Simulation summary

ordered GeS₀.₂₅Te₀.₇₅ [#8], neutral F interstitial defect, 32-atom cell, from the pure elements | rev-vdW-DF2 (remark: doubtful: it includes the strain energy of another functional's geometry) | E_f -2.04 eV
CsCl-type RuAl, (110) surface plane, 10.5 Å film | GGA-PBE | average DOS within approximately ±0.2 eV of the Fermi level 0.992 states/eV per atom
Na₂NiCl₄ [#55] | GGA-PBE | E_f -1.29 eV/atom
ordered InSe₀.₅S₀.₅ [#160], nanosheet, 1 layer | r2SCAN+rVV10 | theoretical energy band gap 2.19 eV